Calculations on KHg6 (space group Pnma) with r²SCAN yield an EFG tensor eigenvalue V_zz for K of 0.62 ×10²¹ V/m², a K-site field-gradient asymmetry parameter of 0.28, a magnitude of the K quadrupole coupling constant of 0.900 MHz and a highest NQR transition frequency for K of 0.456 MHz.